DFT results

Task: estimate the harmonic transition-state theory on optB88-vdW//rev-vdW-DF2 result for the bond scission of adsorbed SiHCH3 that gives SiCH3* and H* on nickel (111) (remark: the same calculation in rev-vdW-DF2 missed its lab check on barriers; a stray imaginary mode, so a lower structure may lie near; no saddle was found on the path).
Answer: log10 k_b (s⁻¹ per site, unit coverages) at 300 °C 9.9

Q: What does harmonic transition-state theory on r2SCAN+rVV10//rev-vdW-DF2 give for the reaction CO* → C* + O* on Si-terminated CoSi2(111) precovered with 16.1 Si per nm² (surface cell area 1.12 nm²) (remark: the same calculation in rev-vdW-DF2 missed its lab check on clean surfaces' barriers)?
A: The log10 of the forward rate constant in s⁻¹ at 200 °C is -5.6, the log10 of the forward rate constant in s⁻¹ at 300 °C is -2.6, the log10 of the forward rate constant in s⁻¹ at 400 °C is -0.5 and the log10 of the reactive sticking probability at 300 °C is -15.6.

Q: What does r2SCAN on PBEsol geometries give for the amorphous phase of Ir35Al65 (structure obtained by quenching the liquid) (remark: a learned potential made the glass)?
A: The g(E_F) is 0.29 states/(eV atom).

Q: What does transition-state theory on HSE06-D3(BJ)//r2SCAN+rVV10 give for the reaction [C2H3O2]* + Ru(EtCp)(dmpd) → dmpd* + [C2H3O2]Ru(EtCp) (Ru(EtCp)(dmpd) = (2,4-dimethylpentadienyl)(ethylcyclopentadienyl)ruthenium) at a full inhibitor layer of acetic acid (bound by AcOH + NH2* → C2H3O2* + NH3; 4.3 per nm²), less one molecule per cell, on amorphous Si3N4 with 4.3 NH2 and 4.3 NH per 100 Å² of surface (in-plane cell area 1.16 nm², pressure of the gas 10 Pa) (remark: not checked against measurements; from a constrained structure, not a true saddle; its edge-sharing tetrahedra may be unusually reactive; one patch of a glass that a learned potential made; the final products' energy is unknown; the slab has a lower form; with estimated vibrations)?
A: The log10 of the site-normalised net rate (s⁻¹) at 150 °C, parallel reactions not considered is -51.3, the log10 of the site-normalised net rate (s⁻¹) at 250 °C, parallel reactions not considered is -41.7 and the log10 of the site-normalised net rate (s⁻¹) at 350 °C, parallel reactions not considered is -35.1.

Task: estimate the DFT (r2SCAN) result for the complex formed by a Mg dopant on a Si site and H at an interstitial site (Mg_Si–H_i) in alpha-quartz SiO2 (charge -1, C1 symmetry, local vibrational mode: the highest of 3, mainly a stretch of O-H) (remark: the neighbours' giving way would lower it by roughly 3%).
Answer: 1D anharmonic fundamental frequency along this mode 3294 cm^-1, anharmonic wavenumber of the first overtone 6396 cm^-1, anharmonically corrected fundamental band position after H-to-D exchange 2436 cm^-1, anharmonicity-corrected H/D isotopic wavenumber ratio 1.352 and relative anharmonic shift from the harmonic wavenumber -5.4 %

Task: estimate the r2SCAN + transition-state theory with a kT/h prefactor result for a Si dangling bond (backed by three Si) near the interface of Al2O3 on Si(001) (0.5 Å into the Si from interface 2, the lower (001) face of Si against Al2O3, total charge +1, reaction: Si-H + H on an anion → bare Si + H2) (remark: one path at one site in one model; the same calculation in HSE06 missed its lab check).
Answer: log10(k_forward [s⁻¹]), ZPE included, at 125 °C -8.5, log10(k_forward [s⁻¹]), ZPE included, at 400 °C 0.5, log10 of the backward rate constant in s⁻¹, including ZPE correction, at 125 °C 9.9 and log10 of the backward rate constant in s⁻¹, including ZPE correction, at 400 °C 11.3

Q: What does DFT (r2SCAN) give for an O atom (bonded to 2 In and 1 Ga; to 2 In and 2 Ga without the defect; 3.30 Å from the defect) at an O vacancy holding one H (charge -1; as H on metal; the missing O was bonded to 1 Ga and 3 Zn; nearest metals Zn at 1.8 Å, Zn at 1.9 Å, Zn at 2.0 Å, Ga at 3.0 Å and In at 3.3 Å) in InGaZnO4 in the amorphous phase (remark: such values missed their lab check; a learned potential made the glass; it may ionize in a larger cell; metals trap two of the electrons, and in HSE06 such forms are almost never as stable as charge +1)?
A: The ¹⁷O NMR quadrupolar coupling parameter C_Q is 4.38 MHz and the asymmetry parameter η of the electric field gradient tensor is 0.78.

Q: What does LC-ωPBE-D3(BJ)/SMD//B3LYP-D4 give for the aqueous reaction H11N5Si3 (SMILES N[Si]1(N)N[SiH2]N[SiH2]N1) + H3PO4 → Si(NH2)2(OP(O)(OH)2)(NHSiH2NHSiH2NH2) (undissociated solutes at 1 mol L⁻¹ in pure water, no explicit solvent molecules) (remark: checked against only a few measurements)?
A: The ΔG at 25 °C is -71.4 kJ mol⁻¹.